DFT-r2SCAN gives Ba3LuRuIrO9 (space group P63mc) a separation of the two highest valence bands in the VBM spin channel of 0.00 eV.
DFT-r2SCAN gives Ca4AgZn (space group P4/mmm) a real part of the dielectric function at 633 nm of -11 and an Im(ε) at 633 nm of 5.0.
DFT-r2SCAN predicts that MgPd2P (space group No. 62) has an unscreened plasma energy of the conduction electrons of 2.55 eV, a lowest of the three principal unscreened plasma energies of 1.96 eV, a lowest-energy plasmon of 17.98 eV, an opaque-surface solar absorptance α_sol of 49 %, a VLT (10 nm film) of 29 % and a hyperbolic bandwidth of 0.00 eV.
r2SCAN+U gives Na4NiSeO6 (space group No. 5) a 3d-projected electron count per Ni site in the occupied bands of 8.2, a barycentre of the filled part of the Ni 3d band referenced to the valence band edge Ev of -2.60 eV, a 4p-projected electron count per Se site in the occupied bands of 1.5, a barycentre of the filled part of the Se 4p band referenced to the valence band edge Ev of -6.20 eV, a 2p-projected electron count per O site in the occupied bands of 5.1 and a barycentre of the filled part of the O 2p band referenced to the valence band edge Ev of -2.47 eV.
DFT-r2SCAN gives MgNb3Co8 (space group No. 156) a mean Mg Bader volume of 5.2 Å³, a mean Nb Bader volume of 14.8 Å³ and a mean Co Bader volume of 13.3 Å³.
DFT-r2SCAN gives Zr3Ge (space group No. 86) an average volume per atom of 21.1 Å³/atom.
DFT-r2SCAN predicts that SrCa4Mg2 (space group No. 65) has a single-crystal elastic constant C11 of 42.1 GPa, a single-crystal elastic constant C12 of 7.8 GPa, a single-crystal elastic constant C13 of 10.4 GPa, a single-crystal elastic constant C22 of 38.7 GPa, a single-crystal elastic constant C23 of 15.5 GPa and a single-crystal elastic constant C33 of 23.7 GPa.
DFT-r2SCAN predicts that Sr2Pd3ZnSn4 (space group No. 115) has a 5p-projected electron count per Sn site in the occupied bands of 3.1 and a band center ε_5p − EF of occupied Sn states of -2.66 eV.